Q: What does DFT-HSE06 give for the (1 1 0) m-ZrO2 surface (10.9 Å film)?
A: The surface energy σ is 1.35 J/m^2.
In the lab, ZrO2 (monoclinic, P21/c) shows a mean surface energy of 1.9 J/m² (surface enthalpy, derived from experimental data).

Q: What does MS-PBEl give for the (110) surface of HfSeTe in F-43m (11.0 Å film) (remark: doubtful: it includes the strain energy of another functional's geometry)?
A: The surface energy σ is 0.32 J/m^2.

Q: What does DFT-PBEsol give for the (1 0 0) Ba6 Ca1 Mg1 surface in I4/mmm (6.4 Å film)?
A: The surface energy σ is 0.36 J/m^2.

Q: What does PET-OMat-S (machine-learned potential) give for the (100) surface of YMoO3 in Pnma (11.8 Å film) (remark: not the ground state)?
A: The surface energy σ is 1.43 J/m^2.

Q: What does DFT-r2SCAN give for the (001) surface of Ru4Ni3 in C2/m (7.6 Å film)?
A: The surface energy σ is 2.78 J/m^2.

Q: What does DFT-PBEsol give for the (1 0 0) Cr1 O4 Pr1 surface in I41/amd (7.2 Å film)?
A: The surface energy σ is 0.47 J/m^2.

Q: What does DFT-PBEsol give for the (1 1 0) Ir1 Rh1 Ti4 surface in P4/mmm (8.6 Å film)?
A: The surface energy σ is 2.37 J/m^2.

Task: estimate the PET-OMat-S (machine-learned potential) result for the (1 0 0) Co2 Cu5 surface in C2/m (8.2 Å film).
Answer: surface energy σ 1.82 J/m^2

Q: What does DFT (LDA) give for the (1 1 0) Mo2 Ta1 W1 surface in P4/mmm (4.5 Å film) (remark: doubtful: it includes the strain energy of another functional's geometry)?
A: The surface energy σ is 3.40 J/m^2.

Task: estimate the DFT-HSE06 result for the (0 0 1) Be1 Li1 N1 surface in P21/c (4.7 Å film).
Answer: surface energy σ 2.62 J/m^2

Q: What does r2SCAN+D3(BJ)-ATM give for the (11-20) K6 O2 Se1 surface in P-31m (3.4 Å film)?
A: The surface energy σ is 0.31 J/m^2.

Task: estimate the DFT-r2SCAN result for the (11-20) C3 Mo1 N1 Ti3 surface in R3m (4.5 Å film).
Answer: surface energy σ 3.39 J/m^2

Task: estimate the MS-B86bl result for the (0 0 1) In5 Sn2 surface in C2/m (22.1 Å film) (remark: doubtful: it includes the strain energy of another functional's geometry).
Answer: surface energy σ 0.40 J/m^2

Task: estimate the PET-OMat-S (machine-learned potential) result for the (1 1 0) V3 W1 surface in Fm-3m (4.3 Å film).
Answer: surface energy σ 2.58 J/m^2

Task: estimate the DFT-PBEsol result for the (1 0 0) Ge1 Ru2 Si1 Y1 surface in I4mm (6.2 Å film).
Answer: surface energy σ 2.30 J/m^2

Task: estimate the DFT-PBEsol result for the (010) surface of Nb2Te3 in P21/m (8.9 Å film).
Answer: surface energy σ 0.89 J/m^2